Simulation summary

According to DFT-r2SCAN, famatinite-type In0.75Ga0.25As (uniaxial [001] strain of +3%, laterally clamped) has an E_strained − E_unstrained of 6.466 meV atom⁻¹ and an applied uniaxial stress (σ > 0 for tension) of 2.551 GPa.

At the DFT-r2SCAN level, ordered In0.625Al0.375P0.125Sb0.875 (#25) shows a formation enthalpy of -0.2 eV per atom.